Relaxed structures from a DFT study of P at the coincidence interface of Ir(111) with two sheets of graphene

They can include metastable forms and reference structures, such as a clean host or a free molecule. Learned potentials proposed many of the starting structures, and made any amorphous part.

A slab (C64Ir78P, net moment 3 μB), relaxed in r2SCAN+rVV10 with the first 45 atoms held:
143
Lattice="9.4881 2.3477 0 -6.7772 7.0431 0 0 0 30.78" pbc="T T F"
C 3.389 1.554 9.831
C 5.76 2.142 9.831
C 3.05 2.923 9.815
C 1.695 3.314 9.831
C 5.421 3.511 9.815
C 4.066 3.901 9.806
C 6.437 4.489 9.831
C 1.356 4.683 9.834
C 3.727 5.27 9.815
C 2.372 5.661 9.831
C 6.098 5.858 9.834
C 4.743 6.248 9.831
C -2.033 8.207 9.834
C 1.017 0.967 9.86
C 0.678 2.336 9.852
C -0.678 2.728 9.856
C 8.132 2.728 9.86
C -1.017 4.097 9.853
C 7.792 4.097 9.852
C -2.373 4.488 9.854
C 0 5.075 9.854
C -2.712 5.858 9.853
C -4.067 6.249 9.856
C -0.339 6.445 9.853
C -1.695 6.837 9.854
C 2.033 7.031 9.852
C 0.677 7.423 9.856
C -4.405 7.619 9.852
C 4.404 7.618 9.852
C 3.049 8.009 9.86
C 0.338 8.793 9.852
C 2.71 9.379 9.871
Ir -1.356 2.334 13.305
Ir 1.353 2.339 13.306
Ir 4.063 2.337 13.309
Ir 6.775 2.333 13.306
Ir -2.71 4.682 13.305
Ir 0 4.686 13.305
Ir 2.712 4.686 13.309
Ir 5.422 4.681 13.309
Ir -4.069 7.033 13.305
Ir -1.358 7.031 13.305
Ir 1.357 7.033 13.305
Ir 4.069 7.032 13.306
Ir 2.71 9.379 13.304
P 0.684 7.403 3.122
C -0.328 1.331 6.483
C 2.044 1.918 6.478
C 0.689 2.309 6.48
C 4.416 2.505 6.476
C 3.061 2.896 6.474
C -2.022 3.091 6.479
C 6.788 3.092 6.482
C 5.433 3.483 6.476
C 0.35 3.679 6.481
C -1.005 4.07 6.482
C 7.805 4.07 6.482
C 2.722 4.265 6.476
C 1.367 4.657 6.482
C -3.716 4.852 6.479
C 5.094 4.852 6.474
C 3.739 5.244 6.476
C -1.344 5.439 6.485
C -2.7 5.83 6.482
C 6.111 5.83 6.477
C 1.028 6.026 6.49
C -0.328 6.417 6.492
C -5.411 6.613 6.483
C 3.4 6.613 6.482
C 2.045 7.004 6.491
C -3.039 7.2 6.481
C -4.394 7.591 6.48
C 4.417 7.591 6.481
C -0.667 7.787 6.491
C -2.022 8.178 6.482
C 1.706 8.374 6.493
C 0.35 8.765 6.491
C 2.722 9.352 6.487
Ir 0 1.554 15.477
Ir 2.71 1.554 15.477
Ir 5.422 1.554 15.476
Ir -1.355 3.902 15.476
Ir 1.355 3.902 15.476
Ir 4.066 3.902 15.478
Ir 6.778 3.902 15.477
Ir -2.711 6.25 15.475
Ir -5.422 6.25 15.477
Ir 0 6.251 15.475
Ir 2.711 6.251 15.477
Ir 5.422 6.25 15.476
Ir 1.356 8.598 15.477
Ir 1.355 0.773 17.679
Ir -2.711 3.121 17.678
Ir -0.001 3.121 17.678
Ir 2.71 3.121 17.678
Ir 5.422 3.121 17.678
Ir 8.132 3.121 17.678
Ir -4.067 5.469 17.678
Ir -1.356 5.469 17.677
Ir 1.355 5.469 17.678
Ir 4.066 5.469 17.678
Ir -2.711 7.816 17.678
Ir 0 7.816 17.678
Ir 2.711 7.816 17.679
Ir -1.354 2.337 19.904
Ir 1.357 2.337 19.904
Ir 4.067 2.336 19.904
Ir 6.779 2.336 19.904
Ir -2.71 4.684 19.904
Ir 0.001 4.684 19.904
Ir 2.712 4.684 19.904
Ir 5.423 4.684 19.904
Ir -4.065 7.032 19.904
Ir -1.354 7.032 19.904
Ir 1.357 7.032 19.904
Ir 4.068 7.032 19.904
Ir 2.712 9.38 19.904
Ir 0.001 1.555 22.108
Ir 2.712 1.555 22.107
Ir 5.423 1.555 22.107
Ir -1.355 3.903 22.107
Ir 1.356 3.903 22.107
Ir 4.067 3.903 22.107
Ir 6.778 3.903 22.107
Ir -5.421 6.25 22.108
Ir -2.71 6.25 22.107
Ir 0.001 6.25 22.107
Ir 2.712 6.25 22.107
Ir 5.423 6.251 22.107
Ir 1.356 8.598 22.108
Ir 1.357 0.774 24.275
Ir -2.709 3.121 24.275
Ir 0.002 3.122 24.275
Ir 2.712 3.122 24.275
Ir 5.423 3.122 24.275
Ir 8.134 3.122 24.275
Ir -4.065 5.469 24.275
Ir -1.354 5.469 24.275
Ir 1.357 5.469 24.275
Ir 4.068 5.469 24.275
Ir -2.709 7.817 24.275
Ir 0.001 7.817 24.275
Ir 2.713 7.817 24.275

A slab (C64Ir78), relaxed in r2SCAN+rVV10 with the first 45 atoms held:
142
Lattice="9.4881 2.3477 0 -6.7772 7.0431 0 0 0 30.78" pbc="T T F"
C 3.389 1.554 9.831
C 5.76 2.142 9.831
C 3.05 2.923 9.815
C 1.695 3.314 9.831
C 5.421 3.511 9.815
C 4.066 3.901 9.806
C 6.437 4.489 9.831
C 1.356 4.683 9.834
C 3.727 5.27 9.815
C 2.372 5.661 9.831
C 6.098 5.858 9.834
C 4.743 6.248 9.831
C -2.033 8.207 9.834
C 1.017 0.967 9.86
C 0.678 2.336 9.852
C -0.678 2.728 9.856
C 8.132 2.728 9.86
C -1.017 4.097 9.853
C 7.792 4.097 9.852
C -2.373 4.488 9.854
C 0 5.075 9.854
C -2.712 5.858 9.853
C -4.067 6.249 9.856
C -0.339 6.445 9.853
C -1.695 6.837 9.854
C 2.033 7.031 9.852
C 0.677 7.423 9.856
C -4.405 7.619 9.852
C 4.404 7.618 9.852
C 3.049 8.009 9.86
C 0.338 8.793 9.852
C 2.71 9.379 9.871
Ir -1.356 2.334 13.305
Ir 1.353 2.339 13.306
Ir 4.063 2.337 13.309
Ir 6.775 2.333 13.306
Ir -2.71 4.682 13.305
Ir 0 4.686 13.305
Ir 2.712 4.686 13.309
Ir 5.422 4.681 13.309
Ir -4.069 7.033 13.305
Ir -1.358 7.031 13.305
Ir 1.357 7.033 13.305
Ir 4.069 7.032 13.306
Ir 2.71 9.379 13.304
C -0.328 1.254 6.485
C 2.044 1.841 6.481
C 0.688 2.232 6.483
C 4.416 2.428 6.477
C 3.06 2.819 6.477
C -2.023 3.014 6.482
C 6.788 3.014 6.481
C 5.432 3.406 6.477
C 0.349 3.601 6.482
C -1.006 3.993 6.484
C 7.804 3.993 6.483
C 2.721 4.188 6.477
C 1.366 4.579 6.48
C -3.717 4.775 6.482
C 5.093 4.775 6.476
C 3.738 5.166 6.476
C -1.345 5.362 6.484
C -2.7 5.753 6.484
C 6.11 5.753 6.48
C 1.027 5.949 6.482
C -0.328 6.34 6.483
C -5.411 6.536 6.484
C 3.399 6.536 6.48
C 2.044 6.927 6.482
C -3.039 7.123 6.482
C -4.395 7.514 6.483
C 4.416 7.514 6.482
C -0.667 7.71 6.482
C -2.023 8.101 6.481
C 1.705 8.297 6.484
C 0.349 8.688 6.483
C 2.721 9.275 6.485
Ir 0 1.554 15.477
Ir 2.71 1.554 15.477
Ir 5.422 1.554 15.476
Ir -1.355 3.902 15.476
Ir 1.355 3.902 15.476
Ir 4.067 3.902 15.478
Ir 6.778 3.902 15.477
Ir -2.711 6.25 15.475
Ir -5.422 6.25 15.477
Ir 0 6.251 15.475
Ir 2.711 6.251 15.477
Ir 5.422 6.25 15.476
Ir 1.356 8.598 15.477
Ir 1.355 0.773 17.678
Ir -2.711 3.121 17.677
Ir 0 3.121 17.678
Ir 2.711 3.121 17.678
Ir 5.422 3.121 17.678
Ir 8.133 3.121 17.679
Ir -4.066 5.469 17.678
Ir -1.356 5.469 17.677
Ir 1.355 5.469 17.678
Ir 4.066 5.469 17.678
Ir -2.711 7.816 17.677
Ir 0 7.816 17.678
Ir 2.711 7.816 17.679
Ir -1.354 2.336 19.904
Ir 1.357 2.336 19.904
Ir 4.068 2.336 19.904
Ir 6.779 2.336 19.904
Ir -2.709 4.684 19.903
Ir 0.002 4.684 19.903
Ir 2.712 4.684 19.904
Ir 5.424 4.684 19.904
Ir -4.065 7.032 19.904
Ir -1.354 7.032 19.904
Ir 1.357 7.032 19.904
Ir 4.068 7.032 19.904
Ir 2.712 9.38 19.904
Ir 0.001 1.555 22.108
Ir 2.712 1.555 22.107
Ir 5.423 1.555 22.107
Ir -1.354 3.903 22.107
Ir 1.356 3.903 22.107
Ir 4.067 3.903 22.107
Ir 6.778 3.903 22.107
Ir -5.421 6.25 22.108
Ir -2.71 6.25 22.107
Ir 0.001 6.25 22.107
Ir 2.712 6.25 22.107
Ir 5.423 6.25 22.107
Ir 1.356 8.598 22.108
Ir 1.358 0.774 24.275
Ir -2.709 3.122 24.275
Ir 0.002 3.122 24.275
Ir 2.713 3.122 24.275
Ir 5.424 3.122 24.275
Ir 8.135 3.121 24.275
Ir -4.064 5.469 24.275
Ir -1.354 5.469 24.275
Ir 1.357 5.469 24.275
Ir 4.068 5.469 24.275
Ir -2.709 7.817 24.275
Ir 0.002 7.817 24.275
Ir 2.713 7.817 24.275
